DFT results

## zinc blende AlP, phosphorus vacancies, net charge +3 e
PBEsol results
remark: a lower structure may have been missed; this charge state may not be the stable one
vacancy–Al distance (4 nearest Al atoms): 2.94 Å

## SiH3OC(CH3)(CHC(CH3)(O)) adsorbed on Si-terminated CoSi2(111)
detailed balance with unit sticking on r2SCAN+rVV10//rev-vdW-DF2 results
remark: the same calculation in rev-vdW-DF2 missed its lab check on binding energies; a lower, chelated state may have been missed
log₁₀ of the desorption rate coefficient in s⁻¹ at 200 °C: 4.2
log₁₀ of the desorption rate coefficient in s⁻¹ at 300 °C: 6.7
log₁₀ of the desorption rate coefficient in s⁻¹ at 400 °C: 8.5

## nitrogen substituting for oxygen in amorphous InGaZnO4 generated with a cooling rate of 270 K/ps, O site with Ga–O = 1.84 Å, Zn–O = 2.05, 2.18 Å and In–O = 2.14 Å before defect formation
HSE06 (relaxed in HSE06) results
remark: a learned potential made the glass; not checked against measurements, and a related check on crystals missed; one site in one model
energy change on filling the oxygen vacancy from ½N2 (charge 0 before and -1 after, Fermi level at the conduction band edge, negative if favourable): -0.20 eV
energy change on filling the oxygen vacancy from ½N2 (charge +2 before and -1 after, Fermi level at the conduction band edge, negative if favourable): -1.44 eV

## gaseous HfCl2(NH3), name: amminedichlorohafnium
B2GP-PLYP-D3(BJ)//ωB97X-D3(BJ) results
remark: not checked against measurements; spin-contaminated
EA_v: 0.49 eV
adiabatic electron affinity: 0.60 eV
vertical detachment energy (VDE) of the anion: 0.76 eV